DFT results

Task: estimate the PBEsol result for LiTiRhPb in F-43m.
Answer: bulk modulus 129 GPa